First-principles data

formula & case & method & remark & result \\
\hline
a-HfO$_{2}$ (6.7 OH/nm²) & HfCl4 adsorbed on a full inhibitor layer of trichloro(propyl)silane (bound by Si(nPr)Cl3 + H* → SiC3H7Cl2* + HCl; 2.5 per nm²), less one molecule per cell,, 1.19 nm² surface unit cell & transition-state theory on HSE06-D3(BJ)//r2SCAN+rVV10 & not checked against measurements; one patch of a glass that a learned potential made; with estimated vibrations & Arrhenius activation energy of molecular desorption at 250 °C 2.14 eV; base-10 logarithm of the rate constant for desorption of the intact molecule in s⁻¹ at 150 °C -7.1; base-10 logarithm of the rate constant for desorption of the intact molecule in s⁻¹ at 250 °C -2.2; base-10 logarithm of the rate constant for desorption of the intact molecule in s⁻¹ at 350 °C 1.1 \\
hydroxylated hexagonal La$_{2}$O$_{3}$(0001) (10.0 OH/nm²) & reaction [C6H6N]* + MoCl5 → Cl* + [C6H6N]MoCl4 at a full inhibitor layer of aniline (bound by aniline + OH* → C6H6N* + H2O; 3.3 per nm²), at a gas pressure of 10 Pa, in a 1.20 nm² simulation cell & transition-state theory on optB88-vdW//r2SCAN+rVV10 & not checked against measurements; from a constrained structure, not a true saddle; other bonds change too; the adsorbed precursor is ionized, so this holds only at about one per cell; the constraint may raise the top; the slab has a lower form; the surface has many forms, and lower ones may exist; with estimated vibrations & log10 of the net rate per site in s⁻¹ at 250 °C, ignoring competing reactions 4.0; log10 of the net rate per site in s⁻¹ at 400 °C, ignoring competing reactions 3.2; log10 of the net rate per site in s⁻¹ at 550 °C, ignoring competing reactions 2.4 \\
a-SiO$_{2}$ (4.1 OH/nm²) & reaction Co(CO)3(NO) → Co(CO)2(NO)* + CO at a full inhibitor layer of (dimethylamino)trimethylsilane (bound by SiMe3(NMe2) + H* → SiC3H9* + C2H7N; 2.8 per nm²), less one molecule per cell,, at a gas pressure of 10 Pa, in a 1.45 nm² simulation cell & transition-state theory on optB88-vdW//r2SCAN+rVV10 & not checked against measurements; from a constrained structure, not a true saddle; one patch of a glass that a learned potential made; the slab has a lower form; with estimated vibrations & Arrhenius activation energy at 250 °C, relative to the adsorbed state 1.44 eV; log10 of the rate constant from the adsorbed state in s⁻¹ at 250 °C -0.3; log10 of the rate constant of the reverse reaction in s⁻¹ at 250 °C 10.5; log10 of the reaction probability per impingement at T = 250 °C -11.2 \\
tungsten (110) surface with an ordered (2×1) oxygen adlayer in three-fold hollows at half-monolayer coverage & reaction Hf(NMe2)4 → C8H23HfN4* + H* (by C-H scission, on the surface's metal atoms; Hf(NMe2)4 = tetrakis(dimethylamido)hafnium) at a full inhibitor layer of butanethiol (bound by BuSH → C4H9S* + ½ H2; 5.3 per nm²), less one molecule per cell,, 1.70 nm² surface unit cell & optB88-vdW//r2SCAN+rVV10 & not checked against measurements; the reference layer relaxed to a lower form & E$_{TS}$ − E(separated reactants) 1.13 eV; activation energy E$_{a}$ referenced to the adsorbed state 1.97 eV; transition-state energy difference between the inhibited and uninhibited surfaces (inhibited − uninhibited, each at its best site) 3.30 eV \\
bare Ru(0001) slab & (tert-butylimido)tris(dimethylamido)tantalum adsorbed on a full inhibitor layer of butanethiol (bound by BuSH → C4H9S* + ½ H2; 5.7 per nm²), 1.57 nm² surface unit cell & r2SCAN+rVV10 & not checked against measurements & molecular adsorption energy (negative if bound) -0.75 eV \\
a-Al$_{2}$O$_{3}$ (7.2 OH/nm²) & MoCl5 adsorbed on a full inhibitor layer of benzoic acid (bound by PhCOOH + OH* → C7H5O2* + H2O; 4.5 per nm²), less one molecule per cell,, 1.11 nm² surface unit cell & transition-state theory on r2SCAN+rVV10 & not checked against measurements; one patch of a glass that a learned potential made; the slab has a lower form; with estimated vibrations & Arrhenius activation energy of molecular desorption at 400 °C 0.62 eV; log10 of the attempt frequency for molecular desorption in s⁻¹ at 400 °C 16.5; base-10 logarithm of the rate constant for desorption of the intact molecule in s⁻¹ at 250 °C 10.5; base-10 logarithm of the rate constant for desorption of the intact molecule in s⁻¹ at 400 °C 11.9; base-10 logarithm of the rate constant for desorption of the intact molecule in s⁻¹ at 550 °C 12.7 \\
Cu2O(100) with 5.6 bridging OH per nm² (a model of copper's native oxide), carrying the product of O-H* + Ru(acac)2(CO)2 → O-Ru(acac)(CO)2* + Hacac & H2 adsorbed, 1.43 nm² surface unit cell & transition-state theory on HSE06-D3(BJ)//r2SCAN+rVV10 & not checked against measurements; the precursor's own reaction is doubtful; the reference surface relaxed to a lower form & Arrhenius activation energy of molecular desorption at 250 °C 0.85 eV; base-10 logarithm of the rate constant for desorption of the intact molecule in s⁻¹ at 150 °C 5.3; base-10 logarithm of the rate constant for desorption of the intact molecule in s⁻¹ at 250 °C 7.3; base-10 logarithm of the rate constant for desorption of the intact molecule in s⁻¹ at 350 °C 8.6; base-10 logarithm of the rate constant for desorption of the intact molecule in s⁻¹ at 450 °C 9.5 \\
bare Mo(110) & inhibitor layer of (dimethylamino)dimethyl(3,3,3-trifluoropropyl)silane (bound by SiMe2(C2H4CF3)(NMe2) → SiC7H15NF3* + ½ H2), 1.54 nm² cell & rev-vdW-DF2//r2SCAN+rVV10 & r2SCAN+rVV10 missed its lab check on layers' densities and losses & areal density at saturation (limit: no sites left, or further molecules bound more than 1.1 eV less strongly than the first) 2.0 molecules per nm² \\
bare Rh(111) slab & reaction Ru(EtCp)2 → C14H17Ru* + H* (by C-H scission; Ru(EtCp)2 = bis(ethylcyclopentadienyl)ruthenium) at a full inhibitor layer of (dimethylamino)trimethylsilane (bound by SiMe3(NMe2) → SiC5H14N* + ½ H2; 2.0 per nm²), less one molecule per cell,, at a gas pressure of 10 Pa, in a 0.99 nm² simulation cell & transition-state theory on rev-vdW-DF2//r2SCAN+rVV10 & not checked against measurements; assumes that the H is carried off; crowded by its periodic images; its electronic state is in doubt; r2SCAN+rVV10's magnetism here may be an artefact; with estimated vibrations & log10 of the net rate per site in s⁻¹ at 150 °C, ignoring competing reactions 3.3; log10 of the net rate per site in s⁻¹ at 250 °C, ignoring competing reactions 2.4; log10 of the net rate per site in s⁻¹ at 350 °C, ignoring competing reactions 1.8 \\
hydrogen-passivated Si$_{0.5}$Ge$_{0.5}$(100)-(2×1) surface with a single H on every dimer atom & reaction Si-H* + Hf(NMe2)4 → Si-NMe2* + HfH(NMe2)3 (Hf(NMe2)4 = tetrakis(dimethylamido)hafnium), at a gas pressure of 10 Pa, in a 1.22 nm² simulation cell & transition-state theory on optB88-vdW//r2SCAN+rVV10 & r2SCAN+rVV10 missed its lab check on sticking probabilities; an approximate top, which may be no true saddle; one random arrangement of the alloy; with estimated vibrations & log10 of the net rate per site in s⁻¹ at 150 °C, ignoring competing reactions -3.0; log10 of the net rate per site in s⁻¹ at 250 °C, ignoring competing reactions -3.2; log10 of the net rate per site in s⁻¹ at 350 °C, ignoring competing reactions -3.3; log10 of the net rate per site in s⁻¹ at 450 °C, ignoring competing reactions -3.3 \\
TiN(100) (clean surface) & reaction [C4H9S]* + LaCp3 → C5H5* + [C4H9S]La(C5H5)2 (LaCp3 = tris(cyclopentadienyl)lanthanum) at a full inhibitor layer of butanethiol (bound by BuSH → C4H9S* + ½ H2; 5.6 per nm²), less one molecule per cell,, at a gas pressure of 10 Pa, in a 1.78 nm² simulation cell & transition-state theory on optB88-vdW//r2SCAN+rVV10 & not checked against measurements; in the adsorbed product the ligand only bridges to the surface; other bonds change too; the reference layer relaxed to a lower form; the separated products may be too high; with estimated vibrations & log10 k$_{des}$ (k$_{des}$ in s⁻¹) for the gaseous product at 250 °C 12.1 \\
bare W-terminated WC(0001) & HfCl4 adsorbed on a full inhibitor layer of aniline (bound by aniline → C6H6N* + ½ H2; 3.4 per nm²), less one molecule per cell,, 0.88 nm² surface unit cell & optB88-vdW//r2SCAN+rVV10 & not checked against measurements; the layer has a lower form & molecular adsorption energy (negative if bound) -1.72 eV \\
bare Cu(111) slab & reaction Ru(PhEt)(Et-chd) → Ru(PhEt)* + Et-chd* (Ru(PhEt)(Et-chd) = (1-ethyl-1,4-cyclohexadiene)(ethylbenzene)ruthenium) at a full inhibitor layer of pyridine (bound by pyridine → C5H4N* + ½ H2; 4.7 per nm²), less one molecule per cell,, at a gas pressure of 10 Pa, in a 1.48 nm² simulation cell & transition-state theory on r2SCAN+rVV10 & not checked against measurements; a higher saddle may lie on the way; a spectator ligand has slipped on or left its metal; from a constrained structure, not a true saddle; the inhibitors move aside, over an unknown barrier; with estimated vibrations & log10 A (s⁻¹), reaction from the adsorbed state, 250 °C 15.9; log10 of the rate constant from the adsorbed state in s⁻¹ at 250 °C -15.0 \\
disordered RuO$_{2}$ adlayer on Ru(0001) with surface OH coverage of 3.8 per nm² (model of native RuOx on Ru) & reaction Ru(chd)(CO)3 → RuC9H8O3* (in which its C bonds to the surface's O; Ru(chd)(CO)3 = tricarbonyl(1,3-cyclohexadiene)ruthenium), 1.57 nm² surface unit cell & optB88-vdW//r2SCAN+rVV10 & r2SCAN+rVV10 missed its lab check on barriers; a lower, reacted state exists; its electronic state is in doubt; one patch of a glass that a learned potential made & activation energy E$_{a}$ referenced to the adsorbed state 0.27 eV \\
hydroxyl-covered wurtzite ZnO(0001) (bridging OH coverage 5.6 nm⁻²) & reaction Mo(CO)6 → MoC6O6* (in which the surface's O-H bond parts), at a gas pressure of 10 Pa, in a 1.08 nm² simulation cell & transition-state theory on HSE06-D3(BJ)//r2SCAN+rVV10 & r2SCAN+rVV10 missed its lab check on sticking probabilities; the polar slab has an unscreened field; the product can fall back, so it assumes a further step that takes 1 s & log10 of the net rate per site in s⁻¹ at 150 °C, ignoring competing reactions 2.0; log10 of the net rate per site in s⁻¹ at 250 °C, ignoring competing reactions -0.1; log10 of the net rate per site in s⁻¹ at 350 °C, ignoring competing reactions -2.5; log10 of the net rate per site in s⁻¹ at 450 °C, ignoring competing reactions -4.2 \\
bare cubic TaN(100), distorted & reaction HfCl4 → HfCl3* + Cl* at a full inhibitor layer of pyridine (bound by pyridine → C5H4N* + ½ H2; 5.2 per nm²), 1.54 nm² cell & r2SCAN+rVV10 & not checked against measurements; from a constrained structure, not a true saddle; the ideal slab's distortion is peculiar to this cell; the reference layer relaxed to a lower form; the top may be a constrained point on the way into the layer & E$_{TS}$ − E(separated reactants) 1.86 eV \\